Calculated properties

## trigonal Ge2BO3Br (P321)
PET-OMAD-S (machine-learned potential) results
remark: without LO-TO splitting
highest optical phonon frequency at Γ: 1185 cm-1

## orthorhombic Zr2AgIn intermetallic (Cmmm)
PET-OMAD-S (machine-learned potential) results
remark: without LO-TO splitting
highest optical phonon frequency at Γ: 220 cm-1

## orthorhombic Ta4Pd3Pt3 intermetallic (Cmmm)
r²SCAN results
enthalpy of formation: -0.50 eV/atom

## tetragonal TiZr3 intermetallic (P4/mmm), at the lattice parameters of TiTa3
GGA-PBEsol results
near-Fermi-level density of states (DOS, window half-width ≈ 0.2 eV): 1.244 states/eV per atom
mean magnitude of the group velocity on the Fermi surface: 4.025 10⁵ m/s
Drude plasma energy ħω_p averaged over directions: 6.510 eV
bare in-plane plasma frequency ωp,ab: 6.458 eV
ħω_p,c: 6.612 eV
direction-averaged ρλ: 5.979 10⁻¹⁶ Ω m²